First-principles data

compound, space group, system, functional, electronic DOS in a window of about ±0.2 eV centered on the Fermi energy [states/eV per atom]
Ni3Sn2Sb2 (nickel tin antimonide), C2/m, "(001) slab, film thickness 5.1 Å", vdW-DF-cx, 0.574